First-principles data

Compound  Symmetry  Case  Functional  Remark  Result
Ba₂P₂S₆(100)  P2₁/c, No. 14  S-terminated, with S and Ba beneath  r2SCAN+rVV10  -  energy of occupied surface states above the valence band maximum 0.13 eV; mean of the two principal surface stresses (tension positive) 0.2 N/m
BaO₇Si₂Zn₂  Cmcm, No. 63  Ni substitutional on Zn  r2SCAN with HSE06 band edges  -  (+/0) donor level above the valence band 1.50 eV; (+/0) donor level below the conduction band 3.77 eV; (0/−) acceptor level above the valence band 4.63 eV; (0/−) acceptor level below the conduction band 0.64 eV
Ag₂GeSe₄Zn  I4̄, No. 82  antisite Zn on the Ge sublattice  HSE06 hybrid DFT  further charges may be stable  (−/2−) double acceptor level above the valence band 0.65 eV; (−/2−) double acceptor level below the conduction band 0.60 eV
2H-Se₂Ta(0001)  -  Se-terminated, with Ta beneath  r2SCAN+rVV10  -  γ_surf 0.18 J m-2
beta-O₇Si₂Y₂  C2/m, No. 12  As substitutional on Si  r2SCAN with HSE06 band edges  -  (+/−) transition level above the valence band 3.82 eV; (+/−) transition level below the conduction band 2.77 eV; (−/3−) transition level above the valence band 5.86 eV; (−/3−) transition level below the conduction band 0.74 eV
FOY(100)  Pnma, No. 62  O-terminated, with Y beneath  r2SCAN meta-GGA  -  energy of occupied surface states above the valence band maximum 0.69 eV; onset of empty surface states below the bulk CB edge 0.91 eV; mean of the two principal surface stresses (tension positive) 0.8 N/m
H₆Li₂Pt  Fm3̄m, No. 225  H monovacancy  DD-RSH-CAM  -  (+/0) donor level above the valence band 3.26 eV; (+/0) donor level below the conduction band 1.65 eV; (0/−) acceptor level above the valence band 3.59 eV; (0/−) acceptor level below the conduction band 1.32 eV
Bi₂Fe₄O₉  Pbam, No. 55  neutral Fe monovacancy, Wyckoff 4e, x = 0, y = 0, z = 0.26, iron-rich growth conditions  r2SCAN+U  -  defect formation enthalpy ΔHf 7.19 eV
BaPt₂S₃  P4₁2₁2, No. 92  S monovacancy, 8b site (0.17, 0.26, 0.75), under growth conditions most favorable to the defect  r2SCAN with HSE06 band edges  further charges may be stable  formation energy (charge +1, Fermi level at VBM) 1.31 eV; formation energy (charge 0, Fermi level at VBM) 1.67 eV
Ag2PO3F  C2/c  N on O's site, site 8f at 0.18 0.34 0.32  HSE06 hybrid DFT  -  (0/−) acceptor level above the valence band 1.37 eV; (0/−) acceptor level below the conduction band 1.31 eV
O₈SrV₃  C2/m, No. 12  -  r2SCAN+U  -  atomic volume 14.1 Å³ per atom
CrO₄Sn  P2₁/c, No. 14  -  r2SCAN meta-GGA  -  atomic volume 10.7 Å³ per atom
1T-Ta2CS2  P-3m1  -  r2SCAN+rVV10  -  DOS at the Fermi level (SOC included) 0.26 per eV per atom; SOC-corrected cohesive energy 7.00 eV/atom
C14H12Ag2N8S2  Aea2  S vacancy, in equilibrium with the phases into which the crystal would decompose  r2SCAN+rVV10 with HSE06 band edges  -  defect formation energy E^f for a mid-gap Fermi level 0.81 eV
AsBaLi  P6̄m2, No. 187  interstitial Li  r2SCAN+rVV10 with HSE06 band edges  further charges may be stable  free-to-bound emission linewidth at room temperature (hole capture in charge state 0) 0.28 eV
WNiP  P-62m  (11-21) surface, ending in 2 P over 2 W  r2SCAN meta-GGA  -  work function Φ 4.48 eV